Calculated properties

Task: estimate the PBE result for Ga5AlP6 [Cm].
Answer: minimum distance from Ga to its nearest neighbors 2.382 Å and largest Ga–ligand distance in the first coordination shell 2.387 Å

Q: What does PBEsol give for monoclinic scandium indium gallium nitride ScInGaN3 [Cm, #8]?
A: The minimum distance from Ga to its nearest neighbors is 1.937 Å and the largest Ga–ligand distance in the first coordination shell is 2.025 Å.